formula, space group, system, theory, remark, Hf-177 isotropic HFCC [MHz], ¹⁷⁷Hf anisotropic hyperfine parameter b (A∥ = a + 2b) [MHz]
monoclinic HfO2, P21/c, "S on O's site next to Zr on Hf's site, charge -1, spin 1/2, on the O site with 3 Hf at a mean 2.08 Å, about C1 symmetry, nucleus: Hf with 7 O at 2.05 to 2.26 Å, 5.6 Å from the atom with the most spin", PBEsol on HSE06 geometries, hardly checked against measurements for such a metal; the isotropic part lacks core polarization, 9.67, -0.25